Simulation summary

substitutional Bi on the Ni site in amorphous Ni50Zr50, sample mean, one value per site / PBEsol on r2SCAN geometries (remark: the same calculation in r2SCAN missed its lab check; a learned potential made the glass; only 1 site gave a value; sites were chosen for an easy hop of the host's atom) / activation energy of the vacancy hop relative to Ni's own (barrier difference less binding) -0.34 eV
substitutional Re on the Ni site in amorphous Ni50Zr50, sample mean, one value per site / DFT (r2SCAN) (remark: this method missed its lab check; a learned potential made the glass; only 1 site gave a value; sites were chosen for an easy hop of the host's atom) / activation energy of the vacancy hop relative to Ni's own (barrier difference less binding) 0.28 eV